formula & symmetry & method & 11 component of the elastic stiffness tensor in Voigt notation [GPa] & 12 component of the elastic stiffness tensor in Voigt notation [GPa] & 44 component of the elastic stiffness tensor in Voigt notation [GPa] \\
\hline
TbHg & Pm-3m & r2SCAN & 98.6 & 61.7 & 36.9 \\